Computed values

* Si(111):Cl with one Cl per top Si, etch step (*Si)3SiCl + HCl(g) → (*Si)2SiCl2 + *SiH (HCl breaking the Si-Si back bond), 1.15 nm² slab cell: transition-state theory on RPBE//r2SCAN+rVV10 (remark: r2SCAN+rVV10 missed its lab check on barriers; other bonds change too) log10 of the rate of crossing the barrier in s⁻¹ (from the gas at 1 Torr, per free site, 25 °C) -58.1, log10 of the rate of crossing the barrier in s⁻¹ (from the gas at 1 Torr, per free site, 250 °C) -32.2, log10 of the rate of crossing the barrier in s⁻¹ (from the gas at 1 Torr, per free site, 600 °C) -18.3
* amorphous SiO₂ with a surface OH density of 4.1 nm⁻², etch step (*O)3SiF + CH3F(g) → (*O)2SiF2 + *OCH3 (CH3F breaking the Si-O back bond), Si site with initial bond lengths Si-F 1.58 Å and Si-O 1.60, 1.61, 1.63 Å, breaking the 1.63 Å bond, 1.45 nm² cell: transition-state theory on HSE06-D3(BJ)//r2SCAN+rVV10 (remark: r2SCAN+rVV10 missed its lab check on barriers; one patch of a glass that a learned potential made; one site of one small amorphous model; the reference surface relaxed to a lower form; the surface is metastable, as it has a lower form) log10 of the rate of crossing the barrier in s⁻¹ (from the gas at 1 Torr, per free site, 25 °C) -38.4, log10 of the rate of crossing the barrier in s⁻¹ (from the gas at 1 Torr, per free site, 250 °C) -21.0, log10 of the rate of crossing the barrier in s⁻¹ (from the gas at 1 Torr, per free site, 600 °C) -11.4, log10 of the rate constant of crossing the barrier in s⁻¹ (from the adsorbed state, 25 °C) -34.1, log10 of the rate constant of crossing the barrier in s⁻¹ (from the adsorbed state, 250 °C) -14.5, log10 of the rate constant of crossing the barrier in s⁻¹ (from the adsorbed state, 600 °C) -4.0